Computed values

## Ba2Pd3 (Cmcm)
r2SCAN results
heat of formation: -0.55 eV atom⁻¹

## Sc2OsSn (P21/m)
r2SCAN+rVV10 results
heat of formation: -0.50 eV atom⁻¹

## CoMgO2 (P4/mmm)
r2SCAN+U+rVV10 results
heat of formation: -2.14 eV atom⁻¹

## HfGeS (P4/nmm)
r2SCAN+rVV10 results
heat of formation: -1.23 eV atom⁻¹

## Ni13Co2 (P-1)
PBEsol results
heat of formation: 0.00 eV atom⁻¹

## GaIn7Sc24S48 (R3)
r2SCANh results
heat of formation: -1.83 eV atom⁻¹

## Nd2MgZrO6 (P21/c)
r2SCAN results
heat of formation: -3.58 eV atom⁻¹

## Dy2GaSi (P21/m)
r2SCAN results
heat of formation: -0.85 eV atom⁻¹